When the product complex of the gas-phase protolysis NiCp2 + CH3CH2OH → Ni(CH3CH2O)Cp + CpH (on the triplet surface) is calculated with PW6B95-D3(BJ)//ωB97X-D3(BJ) (remark: not checked against measurements), the enthalpy at 298 K relative to the separated reactants is 63.1 kJ/mol.
When the reactant complex of the gas-phase protolysis BCl3 + CH3SH → BCl2SCH3 + HCl (singlet) is calculated with r²SCAN-D4//ωB97X-D3(BJ) (remark: not checked against measurements), the enthalpy at 298 K relative to the separated reactants is -36.2 kJ/mol.
We ran r²SCAN-D4//ωB97X-D3(BJ) on the reactant complex (RC) for the abstraction Zn(CH3)2(g) + NH2(g) → Zn(CH2)(CH3)(g) + NH3(g) (doublet state) (remark: not checked against measurements) and found that its enthalpy at 298 K relative to the separated reactants is -65.8 kJ/mol.
When an intermediate in the gas-phase exchange of ligands between TiBr4 and TiCl4 to give TiBr3Cl and TiBrCl3 (S = 0, new bonds formed and old bonds not yet broken) is calculated with ωB97M-V//ωB97X-D3(BJ) (remark: not checked against measurements), the enthalpy at 298 K relative to the separated reactants is 27.8 kJ/mol.